According to AMSET without the carriers' screening of phonons (r2SCAN's bands fitted to HSE06's, with spin-orbit coupling), Ba2YInSe5 [#36] has a μ_p at 600 K from AMSET of 3 cm²/(V s), a peak thermoelectric power factor (PF) for holes calculated with AMSET at 600 K of 2.2 μW/(cm K²), a S (AMSET, p = 10¹⁹ cm⁻³, T = 600 K) of 407 uV/K, a figure of merit zT at 600 K and optimal hole doping, using an assumed value of κ_l of 0.13, an AMSET-calculated p-type mobility at 600 K along the axis with the second-highest mobility of 2 cm²/(V s) and an inverse hole lifetime due to polar phonons in the impurity-free crystal at 600 K of 446.7 per ps.
At the r2SCAN meta-GGA level, SrGeTeO6 [#149] shows a lattice thermal conductivity κ_a at 300 K from r2SCAN BTE calculations of 12.34 W m-1 K-1, a κ_lat,b (300 K, BTE, r2SCAN) of 12.34 W m-1 K-1, a c-axis lattice thermal conductivity at 300 K from the Boltzmann transport equation with r2SCAN of 5.72 W m-1 K-1, a phonon mean free path at 50% cumulative lattice thermal conductivity at 300 K (BTE, r2SCAN) of 35.4 nm, a direction-averaged phonon thermal conductivity of the isotopically pure crystal at 300 K from the Boltzmann transport equation with r2SCAN of 10.31 W m-1 K-1 and a relative weight of four-phonon processes in the scattering of heat-conducting phonons at 300 K (r2SCAN Boltzmann transport) of 4.8 %.
At the phonons alone in r2SCAN, at 300 K level, MoRu7 [#187] shows a conduction-electron mean free path at 300 K calculated with r2SCAN plus any correction for spin-orbit interaction of 7.6 nm and a ρ_ph(300 K) from r2SCAN with any SOC correction of 12.99 μΩ·cm.
According to r2SCAN+rVV10 with the gap of HSE06, with independent particles, ordered Hg0.25Cd0.75Te [#121] has a 365 nm k value of the film of 1.21 and a film n at 365 nm of 2.83.
According to r2SCAN+rVV10, the (30-2) face of Tl5Hg2Te5 [#12] (remark: perhaps lowered by a distortion) has a surface energy γ of 0.37 J/m².
According to r2SCAN meta-GGA, the (101) surface of Zr5Si3 [I4/mcm] has a workfunction of 3.50 eV.
At the phonons alone in r2SCAN, at 300 K level, Sc8TiN6 [#148] shows an electron MFP at 300 K from r²SCAN of 7.4 nm.
At the r2SCAN meta-GGA level, MgRuF6 [R-3] shows a crystal density of 3.97 g/cm^3, a formation energy ΔE_cp relative to the most competing phases of -39 meV atom⁻¹ and a cohesive energy per atom of 4.34 eV atom⁻¹.